BeGeN$_2$ (I$\bar{4}$2d, #122)
functional: PET-OMAD-S (machine-learned potential)
stiffness matrix element C44: 185.4 GPa
Poisson's ratio ν$_H$ in the Hill approximation: 0.210
longitudinal wave speed c$_L$ in a polycrystal: 8.799 km/s
v$_t$ (polycrystal): 5.330 km/s
Debye temperature from elastic constants: 837.4 K

GaInZn$_2$Ti$_2$ (P$\bar{6}$m2, #187)
functional: PET-OMAD-S (machine-learned potential)
stiffness matrix element C44: 71.56 GPa
Poisson's ratio ν$_H$ in the Hill approximation: 0.259
longitudinal wave speed c$_L$ in a polycrystal: 5.188 km/s
v$_t$ (polycrystal): 2.959 km/s
Debye temperature from elastic constants: 388.2 K

Zn$_2$CaO$_3$ (P6$_3$mc, #186)
functional: PET-MAD-S 1.6 (machine-learned potential)
stiffness matrix element C44: 8.37 GPa
Poisson's ratio ν$_H$ in the Hill approximation: 0.422
longitudinal wave speed c$_L$ in a polycrystal: 5.560 km/s
v$_t$ (polycrystal): 2.043 km/s
Debye temperature from elastic constants: 289.6 K

ZnAg$_2$Sc (Fm$\bar{3}$m, #225)
functional: GGA-PBEsol
stiffness matrix element C44: 46.56 GPa
unscreened plasma energy averaged over polarisation directions: 5.368 eV
(ρλ)_avg over directions: 10.06 10⁻¹⁶ Ω m²
Poisson's ratio ν$_H$ in the Hill approximation: 0.392

YBa$_2$O$_3$F (P4/nmm, #129)
functional: SevenNet-l3i5+D3(BJ) (machine-learned potential)
stiffness matrix element C44: 26.25 GPa
Poisson's ratio ν$_H$ in the Hill approximation: 0.309
longitudinal wave speed c$_L$ in a polycrystal: 4.734 km/s
v$_t$ (polycrystal): 2.491 km/s
Debye temperature from elastic constants: 310.9 K

TlLi$_2$AsS$_4$ (I$\bar{4}$2m, #121)
functional: PET-MAD-S 1.6 (machine-learned potential)
stiffness matrix element C44: 11.90 GPa
Poisson's ratio ν$_H$ in the Hill approximation: 0.305
longitudinal wave speed c$_L$ in a polycrystal: 3.584 km/s
v$_t$ (polycrystal): 1.899 km/s
Debye temperature from elastic constants: 223.1 K

B$_2$CSe (I$\bar{4}$2d, #122)
functional: PET-OMat-S (machine-learned potential)
stiffness matrix element C44: 191.6 GPa
Poisson's ratio ν$_H$ in the Hill approximation: 0.169
longitudinal wave speed c$_L$ in a polycrystal: 9.554 km/s
v$_t$ (polycrystal): 6.028 km/s
Debye temperature from elastic constants: 918.4 K

Mg2Zn2S3Te (P3m1)
functional: GGA-PBEsol
stiffness matrix element C44: 15.84 GPa
Poisson's ratio ν$_H$ in the Hill approximation: 0.344
longitudinal wave speed c$_L$ in a polycrystal: 4.796 km/s
v$_t$ (polycrystal): 2.341 km/s
Debye temperature from elastic constants: 275.2 K

ScTlTe$_2$ (R3m, #160)
functional: GGA-PBEsol
stiffness matrix element C44: 24.05 GPa
Poisson's ratio ν$_H$ in the Hill approximation: 0.270
longitudinal wave speed c$_L$ in a polycrystal: 3.082 km/s
v$_t$ (polycrystal): 1.729 km/s
Debye temperature from elastic constants: 184.0 K

CuCaSrBa$_2$ (P4/mmm, #123)
functional: PET-OMat-S (machine-learned potential)
stiffness matrix element C44: 9.94 GPa
Poisson's ratio ν$_H$ in the Hill approximation: 0.248
longitudinal wave speed c$_L$ in a polycrystal: 2.731 km/s
v$_t$ (polycrystal): 1.582 km/s
Debye temperature from elastic constants: 143.9 K

BiPdBaO$_6$ (P312, #149)
functional: MACE-MPA-0 (machine-learned potential)
stiffness matrix element C44: 21.24 GPa
Poisson's ratio ν$_H$ in the Hill approximation: 0.344
longitudinal wave speed c$_L$ in a polycrystal: 4.268 km/s
v$_t$ (polycrystal): 2.080 km/s
Debye temperature from elastic constants: 270.2 K

Cu$_5$Ge (R32, #155)
functional: PET-OMat-S (machine-learned potential)
stiffness matrix element C44: 41.59 GPa
Poisson's ratio ν$_H$ in the Hill approximation: 0.358
longitudinal wave speed c$_L$ in a polycrystal: 4.551 km/s
v$_t$ (polycrystal): 2.137 km/s
Debye temperature from elastic constants: 309.5 K

Ga$_2$PdIrSr (I$\bar{4}$m2, #119)
functional: PET-OMAD-S (machine-learned potential)
stiffness matrix element C44: 44.87 GPa
Poisson's ratio ν$_H$ in the Hill approximation: 0.302
longitudinal wave speed c$_L$ in a polycrystal: 3.849 km/s
v$_t$ (polycrystal): 2.050 km/s
Debye temperature from elastic constants: 255.5 K

K$_2$GeSnBi$_2$ (P3m1, #156)
functional: HSE
stiffness matrix element C44: 11.84 GPa
Poisson's ratio ν$_H$ in the Hill approximation: 0.248
longitudinal wave speed c$_L$ in a polycrystal: 2.813 km/s
v$_t$ (polycrystal): 1.629 km/s
Debye temperature from elastic constants: 162.1 K

Zn$_2$Ni$_3$Mo (P4/mmm, #123)
functional: PET-OMat-S (machine-learned potential)
stiffness matrix element C44: 113.3 GPa
Poisson's ratio ν$_H$ in the Hill approximation: 0.310
longitudinal wave speed c$_L$ in a polycrystal: 5.471 km/s
v$_t$ (polycrystal): 2.868 km/s
Debye temperature from elastic constants: 412.7 K

Cu$_3$ZrY$_2$ (P$\bar{3}$m1, #164)
functional: PET-OMat-S (machine-learned potential)
stiffness matrix element C44: 27.21 GPa
Poisson's ratio ν$_H$ in the Hill approximation: 0.336
longitudinal wave speed c$_L$ in a polycrystal: 4.299 km/s
v$_t$ (polycrystal): 2.137 km/s
Debye temperature from elastic constants: 264.6 K

AuRhSr$_2$N (P4/mmm, #123)
functional: PET-OMat-S (machine-learned potential)
stiffness matrix element C44: 20.79 GPa
Poisson's ratio ν$_H$ in the Hill approximation: 0.283
longitudinal wave speed c$_L$ in a polycrystal: 3.912 km/s
v$_t$ (polycrystal): 2.152 km/s
Debye temperature from elastic constants: 253.4 K

MoAl$_2$Sr$_2$BaO$_9$ (P$\bar{3}$m1, #164)
functional: GGA-PBEsol
stiffness matrix element C44: 81.31 GPa
highest Γ-point phonon frequency of the simulation cell: 784.3 cm^-1
mixing energy relative to Sr$_3$Al$_2$MoO$_9$ and Ba$_3$Al$_2$MoO$_9$ in the P$\bar{3}$m1 structure: 8.367 meV/atom
Poisson's ratio ν$_H$ in the Hill approximation: 0.251
longitudinal wave speed c$_L$ in a polycrystal: 7.153 km/s
v$_t$ (polycrystal): 4.122 km/s

NbV$_2$ZrN$_4$ (P4/mmm, #123)
functional: SevenNet-0 (machine-learned potential)
remark: not the ground state
stiffness matrix element C44: 20.44 GPa
Poisson's ratio ν$_H$ in the Hill approximation: 0.423
longitudinal wave speed c$_L$ in a polycrystal: 7.731 km/s
v$_t$ (polycrystal): 2.818 km/s
Debye temperature from elastic constants: 436.3 K

RhCaO$_6$Br (P312, #149)
functional: SevenNet-0 (machine-learned potential)
stiffness matrix element C44: 30.02 GPa
Poisson's ratio ν$_H$ in the Hill approximation: 0.315
longitudinal wave speed c$_L$ in a polycrystal: 5.261 km/s
v$_t$ (polycrystal): 2.734 km/s
Debye temperature from elastic constants: 384.9 K

Nb5As2P3 (P-6m2)
functional: PET-OMat-S (machine-learned potential)
stiffness matrix element C44: 167.1 GPa
Poisson's ratio ν$_H$ in the Hill approximation: 0.243
longitudinal wave speed c$_L$ in a polycrystal: 6.755 km/s
v$_t$ (polycrystal): 3.933 km/s
Debye temperature from elastic constants: 507.1 K

Tl$_4$CdSb$_4$Te (R3m, #160)
functional: PET-MAD-S 1.6 (machine-learned potential)
stiffness matrix element C44: 12.75 GPa
Poisson's ratio ν$_H$ in the Hill approximation: 0.330
longitudinal wave speed c$_L$ in a polycrystal: 2.933 km/s
v$_t$ (polycrystal): 1.477 km/s
Debye temperature from elastic constants: 148.0 K

AgTi$_3$Mg$_2$ (P4/mmm, #123)
functional: GGA-PBEsol
remark: doubtful: it relaxed to a cell whose proportions differ from the given one's by over 8%
stiffness matrix element C44: 57.04 GPa
highest spin moment of any atom: 0.553 μ_B
unscreened plasma energy averaged over polarisation directions: 2.700 eV
Drude plasma frequency for light polarized in the basal plane: 2.984 eV
Drude plasma energy ħω_p along the c axis: 2.014 eV
(ρλ)_avg over directions: 16.24 10⁻¹⁶ Ω m²

PdBaO$_3$ (R$\bar{3}$, #148)
functional: PET-OMat-S (machine-learned potential)
stiffness matrix element C44: 39.43 GPa
Poisson's ratio ν$_H$ in the Hill approximation: 0.377
longitudinal wave speed c$_L$ in a polycrystal: 4.442 km/s
v$_t$ (polycrystal): 1.975 km/s
Debye temperature from elastic constants: 263.9 K